Simulation summary

tetragonal ScHfPd6 (space group P4/mmm, tetragonal) by r²SCAN → length of lattice vector a 3.972 Å, lattice parameter c 7.966 Å
monoclinic Ba3LaS4 (space group P2/c, monoclinic), (010) face, thickness t = 8.7 Å by HSE06 (remark: doubtful: it includes the strain energy of another functional's geometry) → surface formation energy 0.65 J m⁻²